First-principles data

Compound  Symmetry  System  Method  Remark  Result
0.5 ML O(3-fold hollow)/Mo(110)-(2×1)  -  C atom (bonded to H, O and C, and to 2 Mo of the surface) of intact adsorbed MeCHO, areal coverage of 0.89 per square nanometer  r2SCAN ΔSCF on r2SCAN+rVV10 geometries  not checked against measurements  core-level C 1s binding-energy shift (relative to C bonded to H, O and C in gaseous MeCHO, after adding the adsorbate-free surface's work function) -4.08 eV; initial-state part of the C 1s shift (relative to C bonded to H, O and C in gaseous MeCHO, after adding the adsorbate-free surface's work function) 0.34 eV; final-state (screening) part of the C 1s shift (relative to C bonded to H, O and C in gaseous MeCHO, after adding the adsorbate-free surface's work function) -4.42 eV
magnesium monoxide (MgO)  -  iron substituting for magnesium (FeMg)  r2SCAN with HSE06 band edges  such peaks were too low in GaN; this method missed its lab check on levels  Eem (radiative e⁻ capture, initial charge +1) 2.16 eV
the gas-phase dissociation NClBr⁺ → NCl + Br⁺  -  -  ωB97M-V//ωB97X-D3(BJ)  not checked against measurements  energy of dissociation at 0 K 3.28 eV
gaseous Zr(NH2)2  -  name: diamidozirconium  ωB97M-V//ωB97X-D3(BJ)  a ground state's spin is unsure; spin-contaminated; not a one-electron transition, so may not be a spectrum's first strong band  cation relaxation energy (E_relaxed − E_neutral geometry) -0.11 eV
the aqueous equilibrium [PdCl2(H2O)2] + Cl⁻ ⇌ [PdCl3(H2O)]⁻ + H2O  -  -  DLPNO-CCSD(T)/CBS//B3LYP-D4 plus ωB97M-V/SMD solvation with no outer waters  the same calculation in ωB97M-V/SMD missed its lab check; the method's mean absolute error on like measurements is 9.5 log units  log stability constant (log₁₀ K) at 25 °C 10.5
stepped Ir(211) with one Ir atom at a depth of 0.7 Å replaced by P  -  -  r2SCAN+rVV10 on rescaled rev-vdW-DF2 geometries  the same calculation in rev-vdW-DF2 missed its lab check on pure metals  formation energy of substitutional P at the Ir site relative to PH3(g) − 3/2 H2(g) and Ir(s) -0.76 eV; segregation energy relative to the equivalent site 4.6 Å below the surface (negative if this site is favored) -2.06 eV
rutile germanium(IV) oxide  P4_2/mnm, No. 136  tantalum substituting for germanium (TaGe)  DD-RSH-CAM  a further charge may be stable; this method missed its lab check  most positive stable charge 1 e; lowest charge state that is stable 0.00 e
bulk GaAs (F-43m) in which 3.7% of the arsenic sites are occupied by tellurium (impurity density 8.1×10²⁰ cm⁻³)  -  neutral dopants in a periodic supercell, undoped r2SCAN lattice parameters, without SOC  LAK on r2SCAN geometries  not checked against measurements  εF − εc for rigid undoped-host bands at matched electron concentration 0.620 eV; Fermi-level DOS of the undoped crystal in the rigid-band approximation (RBA) at the same electron density n 5.5e+21 per eV per cm³